Computed values

Within HSE06 on r2SCAN+rVV10 geometries, a vacuum-separated ZrO2 (011) slab containing 8 cation planes and constructed from the non-centrosymmetric orthorhombic structure (space group Pca2_1) (c-axis polarization, NH-for-O substitution on both sides of the slab (1 per side, cell area 38 Å²)) (remark: not checked against measurements) is found to have an energy of the parent bulk crystal relative to the bulk monoclinic (P21/c) phase of 62.7 meV per cation.